- O-doped Σ5 (310)[001] symmetric tilt grain boundary in bcc Mo, interstitial dopant, areal concentration 6.37×10¹⁸ m⁻²: r2SCAN + Landauer transport (remark: this method missed its lab check on pure metals' clean boundaries) ΔγGB (specific resistance change from the clean GB) 0.338 fΩ m², AR 1.00 fΩ m², mean electron reflection probability 55.2 %, Landauer conductance divided by cross-sectional area 0.5500 ×10¹⁵ S/m²
- B at the symmetric (10-12)[1-210] tilt GB in Ru (hcp), interstitial dopant, areal concentration 1.46×10¹⁸ m⁻²: LAK + Landauer transport (remark: the same calculation in r2SCAN missed its lab check on pure metals' clean boundaries; may not be converged) ΔγGB (specific resistance change from the clean GB) -0.016 fΩ m², AR 0.534 fΩ m², mean electron reflection probability 48.3 %, Landauer conductance divided by cross-sectional area 0.9037 ×10¹⁵ S/m²
- tin impurity at the Σ5 (310)[001] symmetric tilt boundary in fcc rhodium, replacing Rh, 4.38 solute atoms per nm²: PBEsol + Landauer transport (remark: the same calculation in r2SCAN missed its lab check on pure metals' clean boundaries; the solute changed the boundary's structure; may not be converged) ΔγGB (specific resistance change from the clean GB) 0.095 fΩ m², AR 0.638 fΩ m², mean electron reflection probability 60.0 %, Landauer conductance divided by cross-sectional area 0.9397 ×10¹⁵ S/m²
- C at the (221)[1-10] Σ9 STGB of fcc Cu, interstitial dopant, areal concentration 5.21×10¹⁸ m⁻²: LAK + Landauer transport (remark: the same calculation in r2SCAN missed its lab check on pure metals' clean boundaries) ΔγGB (specific resistance change from the clean GB) 0.276 fΩ m², AR 0.529 fΩ m², mean electron reflection probability 37.6 %, Landauer conductance divided by cross-sectional area 0.7096 ×10¹⁵ S/m²
- O at the Σ75 (3 -4 0)/(2 -11 10) 52.2° asymmetric GB in CsCl-type NiAl, most stable arrangement found, 3.25 solute atoms per nm²: LAK + Landauer transport (remark: the same calculation in r2SCAN missed its lab check on pure metals' clean boundaries; includes any change in the boundary's own structure; a lower structure may exist; may depend on the cell's size; may not be converged) ΔγGB (specific resistance change from the clean GB) 0.299 fΩ m²